First-principles data

compound	system	functional	remark	donor level (+/0) below Ec [eV]	acceptor level (0/-) below Ec [eV]	donor level (+/0) above Ev [eV]	acceptor level (0/-) above Ev [eV]
nitrogen-on-oxygen substitutional defect in InGaZnO4 (amorphous, 270 K/ps cooling)	O site, originally CN = 4 with r(Ga–O) = 1.90, 2.04 Å and r(In–O) = 2.12, 2.30 Å	r²SCAN	a learned potential made the glass; not checked against measurements, and a related check on crystals missed; a single hole may be bound too weakly; one site in one model	0.23	0.64	1.24	0.84